According to SCAN, Y2Al5BN8 in P3m1 has a theoretical smallest direct gap of 2.514 eV. According to HSE06@PBE, Al2GeSiO7 in Cm, #8 (+1% (001) biaxial strain) has a theoretical smallest direct gap of 5.308 eV. At the PBE+D3(BJ) level, Cs2Te3 in Cmc21, #36 (applied [100]–[010] shear of +0.75%) shows a theoretical smallest direct gap of 0.693 eV. At the PW91 level, Al3NP2 in I-4m2, #119 shows a theoretical smallest direct gap of 0.834 eV.